GdAgGe (P-62m) | r²SCAN | bulk modulus: 88 GPa
Sc1 Zn6 Zr3 (No. 11) | r²SCAN | volume: 17.4 Å³/atom
C7H2BrCl2N (No. 14) | r²SCAN+rVV10 | electron density of states mass: 11 m_e | effective density of conduction states at 300 K: 9e+20 per cm³ | distance to the next conduction band: 0.00 eV | hole mass: 7.9 m_e | hole density of states mass: 8.3 m_e | effective density of valence states at 300 K: 6e+20 per cm³
Hf1 Pd4 Ti1 Zn2 (No. 123) | r²SCAN | electrons per atom (filled shells, Hf 5d): 3.0 | band centre from the Fermi level (filled shells, Hf 5d): -3.13 eV | electrons per atom (filled shells, Ti 3d): 2.8 | band centre from the Fermi level (filled shells, Ti 3d): -2.24 eV | electrons per atom (filled shells, Pd 4d): 9.3 | band centre from the Fermi level (filled shells, Pd 4d): -3.75 eV
C1 Ca1 Sn1 Y2 (No. 123) | r²SCAN | nearest neighbours (Y–C): 2.45 Å | nearest neighbours (Ca–C): 2.47 Å | nearest neighbours (Ca–Sn): 3.47 Å
Cd2 Ge1 P4 (No. 62) | r²SCAN | hole mass (along c): 0.52 m_e | hole mass (along a): 0.53 m_e | hole mass (along b): 1.4 m_e
F6 Hg1 Rb1 Zn1 (No. 12) | r²SCAN | nearest neighbours (Zn–F): 1.91 Å | nearest neighbours (Hg–F): 2.15 Å | nearest neighbours (Rb–F): 3.09 Å
Ga3 Li3 Pd2 (No. 160) | r²SCAN | formation energy: -0.56 eV/atom
Ge2 Ir1 Ni3 (No. 26) | r²SCAN | electrons per atom (filled shells, Ni 3d): 8.9 | band centre from the Fermi level (filled shells, Ni 3d): -2.08 eV | electrons per atom (filled shells, Ir 5d): 8.1 | band centre from the Fermi level (filled shells, Ir 5d): -3.43 eV | electrons per atom (filled shells, Ge 4s): 1.4 | band centre from the Fermi level (filled shells, Ge 4s): -10.21 eV
Al3 Mg1 Pd2 (No. 191) | r²SCAN (remark: metallic, and in good metals electrons carry most of the heat) | bulk over shear modulus: 1.96 | longitudinal sound speed: 6.09 km/s | transverse sound speed: 3.35 km/s | mean sound speed: 3.74 km/s | Debye temperature: 434 K | minimum lattice thermal conductivity: 1.1 W/(m K)
Cl6 Er1 In1 Sn1 (No. 149) | r²SCAN+rVV10 | mean electron effective mass: 1.50 m_e
MnFeCo6 (Amm2) | r²SCAN | nearest neighbours (Co–Co): 2.43 Å | nearest neighbours (Fe–Co): 2.45 Å | nearest neighbours (Mn–Co): 2.45 Å
Mn1 S4 Ti1 (No. 10) | r²SCAN+rVV10 | shear modulus: 27.1 GPa | Young's modulus: 66.0 GPa | Poisson ratio: 0.22 | density: 3.42 g/cm³ | hydrostatic bulk modulus: 30.4 GPa | universal anisotropy index: 4.4
Eu1 K1 S2 (No. 166) | r²SCAN+rVV10 | formation energy: -1.88 eV/atom
Mg2 Np1 Rb3 Se6 (No. 12) | r²SCAN+rVV10 | mean Bader basin volume (Rb): 27.5 Å³ | mean Bader basin volume (Mg): 6.4 Å³ | mean Bader basin volume (Np): 19.5 Å³ | mean Bader basin volume (Se): 37.1 Å³
CrPt6Cu (P4/mmm) | r²SCAN | bulk modulus: 240 GPa